Simulation summary

a free-standing (-111) film of 6 cation layers cut from monoclinic (P21/c) ZrO2 (bare, doped with 1 Ba for Zr and 1 O vacancy per 44 Å² cell, dopants in the second cation layer) was studied in LDA on r2SCAN+rVV10 geometries (remark: the same calculation in r2SCAN+rVV10 missed its lab check), where its E_seg of Ba referenced to the middle of the film, negative = favorable equals -0.327 eV per Ba.
a free-standing (001) film of 6 cation layers cut from polar orthorhombic (Pca21) Hf0.5Zr0.5O2 (polar axis c, Hf and Zr in alternate planes, 1×2 cell, with 2 × (OH⁻ added on the positive face and H⁺ added on the negative face), doped with 1 Ba for Hf and 1 O vacancy per 53 Å² cell, dopants in the outermost cation layer at the polarization's positive face) was studied in one-shot HSE06 on r2SCAN+rVV10 orbitals and geometries (remark: the same calculation in r2SCAN+rVV10 missed its lab check; includes a lasting rearrangement of the host; includes a rearrangement of a face with the dopants in the middle), where its E_seg of Ba referenced to the middle of the film, negative = favorable equals -2.153 eV per Ba.